Calculated properties

1. GaN, Ca–Cd defect pair (Ca_Ga–Cd_Ga), charge -1, spin 1/2, about Cs symmetry, nucleus: Ga with 4 N at 1.94 to 1.96 Å, 3.34 Å from the atom with the most spin: PBEsol on HSE06 geometries C_Q(⁶⁹Ga) 3.80 MHz, spin density integrated over the atom's Voronoi cell -0.001 electrons
2. β-Ga₂O₃ in C2/m, monoclinic, Mo replacing Ga, charge +1, spin 1, on the Ga site with 6 O at a mean 2.00 Å, about C1 symmetry, nucleus: Ga with 4 O at 1.83 to 1.85 Å, 3.38 Å from the atom with the most spin: DD-PBE0 on HSE06 geometries C_Q(⁶⁹Ga) 15.2 MHz, spin density integrated over the atom's Voronoi cell 0.006 electrons